Computed values

Q: What does r²SCAN give for Mg3V2O8 (space group No. 166) (temperature: 300)?
A: The lattice thermal conductivity along the most conductive direction at 300 K (BTE, r2SCAN) is 10.29 W m⁻¹ K⁻¹, the isotopically pure average lattice thermal conductivity at 300 K (r2SCAN, BTE) is 9.15 W m⁻¹ K⁻¹, the four-phonon (4ph) share of scattering among the phonons responsible for heat transport at 300 K from the Peierls–Boltzmann equation in r2SCAN is 4.9 %, the thermal-conductivity-weighted median phonon mean free path at 300 K from r2SCAN BTE calculations is 31.4 nm, the lattice thermal conductivity κa at 300 K from r2SCAN BTE calculations is 8.46 W m⁻¹ K⁻¹ and the lattice thermal cond. κ_latt ∥ b (T = 300 K, r2SCAN, Boltzmann eq.) is 8.46 W m⁻¹ K⁻¹.